First-principles data

Within HISS, Si on Hf's site near the interface of HfO2/SiO2 on Si(001) (d = 1.9 Å on the amorphous HfO₂ side of interface 3 (second SiO₂/HfO₂ interface), coordinated by 6 O) (remark: one site in one model; shallow levels aren't counted) is found to have a charge state of lowest formation energy over the whole Si band gap of 0.00 e.